Computed values

V$_2$WRe in Fm-3m, (111) surface; r2SCAN; γ$_{surf}$ 3.77 J/m2
HfTa$_2$N in P4/nmm, (001) surface; PBEsol; WF 3.13 eV
Sn$_5$Te$_6$ in R-3m, (0001) surface; r2SCAN+rVV10; γ$_{surf}$ 0.17 J/m2
CaNiSi$_2$O$_6$ clinopyroxene; r2SCAN+U+rVV10; heat of formation -2.88 eV/atom
HfTaC$_2$ in R-3m, hydrogen in an interstitial position; r2SCAN; E$_b$ of one added H atom -1.65 eV; V(host + one H atom) − V(host) 2.7 Å³; Δμ$_{tot}$ of the cell upon incorporation of a single H atom 0.00 μB
TmCuMo$_2$O$_8$ in P2/c; an optimally tuned hybrid (remark: 4f levels left out); theoretical band gap 1.67 eV
ZnBeO$_2$ in I-42d; r2SCAN+rVV10; heat of formation -2.30 eV/atom
SiTeS in P2$_1$/c; r2SCAN+rVV10, without spin-orbit coupling, over all directions; m$_e$* 0.70 m_e
B2 ScAl in Pm-3m; r2SCAN+rVV10; density 3.14 g/cm3; cohesive energy of the solid 4.46 eV/atom; electronic density of states at the Fermi level N(E$_F$) 0.357 per eV per atom
TaRuP in Pnma, (013) surface; r2SCAN; WF 4.25 eV
Zr$_4$Mo$_7$SeO$_{32}$ in P1; r2SCANh; net magnetic moment μ 0.00 μB per atom
Sc$_3$GaO in Pm-3m, (111) surface; r2SCAN; WF 4.02 eV
CuZn$_2$AlS$_4$ in I-42m, anion: S; r2SCAN; hydrolysis reaction energy ΔE for H$_2$S generation -1.04 eV per H₂O
Sm2Ru5Ga9 in I4/mmm, (102) surface; r2SCAN; WF 4.35 eV
Sc$_5$Sb$_4$S in I4/mmm; r2SCAN; density 5.15 g/cm3; energy relative to competing phases 55 meV per atom; cohesive energy of the solid 4.60 eV/atom; electronic density of states at the Fermi level N(E$_F$) 0.26 per eV per atom
CuCd$_2$GaTe$_4$ in I-4; HSE06; theoretical minimum vertical gap between the valence and conduction bands 1.26 eV